Computed values

AgAlGeSe4 (I-4, no. 82), (1 2 1) face
functional: r2SCAN+rVV10
surface energy: 0.65 J/m²

BaSrO2 (R-3m, no. 166)
functional: HSE06
net moment: 0.00 μB per atom

LiBeSc2Ti4N7 (R3m, no. 160)
functional: r2SCAN
volume: 9.4 Å³ per atom

Zr2S (P63/mmc, no. 194), (10-11) face
functional: r2SCAN
surface energy: 1.80 J/m²

LiCaCuGeS4 (Pc)
functional: r2SCAN
largest coupling of a longitudinal thickness vibration: 9.9 %
largest longitudinal piezoelectric strain coefficient: 24.9 pC/N
largest longitudinal piezoelectric stress coefficient: 0.84 C/m²
largest transverse coefficient e31,f of a clamped film: 1.11 C/m²
largest longitudinal piezoelectric voltage coefficient: 203.2 mV m/N
largest harvesting figure e31,f²/ε: 12.0 GPa

PaRu3B (Pm-3m, no. 221), (1 1 0) face
functional: r2SCAN
work function: 3.86 eV

Zn4Be13S16 (C2, no. 5)
functional: HSE06
calculated least direct gap: 2.67 eV

MoON (Pmn21, no. 31)
functional: r2SCAN
net moment: 0.00 μB per atom